First-principles data

DFT (r2SCAN) run on trigonal MgPdCd (P-3m1) finished: cell volume per atom = 17 Å^3/atom
r²SCAN+rVV10 run on trigonal NaPd2AlO6 (P-31m) finished: net magnetization = 0.0 μB per atom